Simulation summary

LDA gives a neutral native palladium interstitial in Co3Pd2CuSe8 in R3m (periodic cell with 28 atoms) a density of states within about 0.4 eV of the Fermi energy of 0.491 states/eV per atom.

r²SCAN predicts that Sc6IrTe2 in P31m has an a-axis lattice constant of 7.747 angstrom and a c-axis lattice parameter of 3.831 angstrom.

GGA-PBEsol predicts that the (100) surface plane of CoPt2Ni in I4/mmm (5.7 Å thick) has a γ_surf of 2.5 J/m2.

In the lab, In2O3 (Ia-3) shows an electron affinity of 4.5 eV. r2SCAN+D3(BJ)-ATM gives the (11-20) surface plane of indium(III) oxide in R-3 (5.5 Å thick) an E_vac − E_CBM of 5.2 eV.

SCAN+rVV10 predicts that Hg substituting for Cu in Cu2GaAlTe4 in I-42m (1 in 8) (remark: doubtful: it includes the strain energy of another functional's geometry) has a substitution energy E_sub of 0.7 eV.

r2SCAN+D3(BJ) gives the (100) surface plane of Ta4Ru in I4/m (10.8 Å thick) a density of states within about 0.2 eV of the Fermi energy of 0.658 states/eV per atom.

HSE gives a neutral Ge vacancy (site 3 of 5) in SnGe11 in P31m (36-atom cell, Ge-rich) (remark: doubtful: it includes the strain energy of another functional's geometry) a ΔE_f of 2.5 eV.

HSE gives Mg3Au2Ag2 in R-3m a density of states within about 0.2 eV of the Fermi energy of 0.252 states/eV per atom.

r²SCAN gives V9Zn2Si16 in P1 (far configuration) a shortest Zn–Zn distance of 4.087 angstrom.

GGA-PBEsol predicts that lithium incorporated on the magnesium sublattice in MgCe2Si2 in P4/mbm (on 1 of 6 sublattice sites) has an a-axis lattice constant of 7.212 angstrom, a c-axis lattice parameter of 4.258 angstrom, an average distance from the impurity site to the 4 nearest atoms of 2.877 angstrom and a change in cell volume per atom of -0.246 %.

HSE predicts that NiSn4Sb5 in Fmmm has a calculated band gap of 0.0 eV.

HSE predicts that lead incorporated on the tin sublattice in MgAg2Sn in P4/mmm (on 1 of 8 sublattice sites) has a density of states within about 0.4 eV of the Fermi energy of 0.257 states/eV per atom.